Simulation summary

LDA gives Zr4SnSe5Te5 [P3m1] an electronic density of states near the Fermi level (within about 0.4 eV) of 0.302 states/eV per atom. PBEsol predicts that orthorhombic MgPt2Ga [Fmmm] has an electronic density of states near the Fermi level (within about 0.4 eV) of 0.236 states/eV per atom, a Voigt–Reuss–Hill shear modulus of 70.61 GPa, an isotropic Young's modulus in the Voigt–Reuss–Hill (VRH) scheme of 186.4 GPa, a polycrystalline Poisson's ratio ν (Hill average) of 0.320, a polycrystalline P-wave velocity of 4.431 km s⁻¹ and a speed of sound (shear waves, polycrystal) of 2.279 km s⁻¹. HISS gives cadmium replacing indium (CdIn) in cubic MgAuIn [F-43m] (substituted fraction x = 1/16) (remark: doubtful) an electronic density of states near the Fermi level (within about 0.4 eV) of 0.381 states/eV per atom. mBEEF gives a neutral Hf-on-Ti antisite in Hf2Ti2Al3 [Cmmm] (28-atom cell) an electronic density of states near the Fermi level (within about 0.4 eV) of 0.553 states/eV per atom. PBEsol+SOC predicts that orthorhombic ScFe2SiC [Cmcm] has an electronic density of states near the Fermi level (within about 0.4 eV) of 0.854 states/eV per atom. r2SCAN+D3(BJ)-ATM predicts that a neutral scandium vacancy (VSc) in cubic Sc6In2N [Fm-3m] (supercell size: 36 atoms) has an electronic density of states near the Fermi level (within about 0.4 eV) of 0.844 states/eV per atom. HSE06 predicts that orthorhombic V5InB2 [Immm] has an electronic density of states near the Fermi level (within about 0.4 eV) of 0.340 states/eV per atom. LDA gives Ta2V3Cu [R-3m] an electronic density of states near the Fermi level (within about 0.4 eV) of 1.169 states/eV per atom.